At the DFT (PBEsol) level, the neutral point defect Vac_V in C15 TaV₂ (Fd-3m) (cell size N_atoms = 24) shows an average outward displacement of the defect's nearest neighbors of -0.150 Å and a maximum host-atom displacement of 0.170 Å.
At the PBE+D3(BJ) level, a sheet of ZrSnSe2S2 (P2/m) (3 layers) shows a cleaving energy of 0.38 J/m2.
According to rev-vdW-DF2, a nanosheet of CdCl2-type cobalt dichloride (1-layer) has an enthalpy of formation of -0.63 eV atom⁻¹.
At the DFT (PBEsol) level, tetragonal sodium carbide (I4₁/acd) shows an enthalpy of formation of 0.29 eV atom⁻¹. Experimentally, it has a formation enthalpy of 17.18 kJ/mol for Na2C2 (298 K).
At the PET-OMat-S (machine-learned potential) level, the (010) surface of Si2CGe (Cm) (8.5 Å film) shows a specific surface energy of 0.99 J/m2.
At the r2SCAN meta-GGA level, the (0001) surface plane of α-rhodium sesquioxide (thickness t = 7.0 Å) shows an electron affinity χ of 4.52 eV.
According to r2SCAN meta-GGA, Mg7Zn (P-6m2) has a volume of 21.2 Å³/atom.
At the DFT (PBE) level, the (110) surface of Be2MnCo (Fm-3m) (7.4 Å film) shows a calculated band gap of 0.00 eV.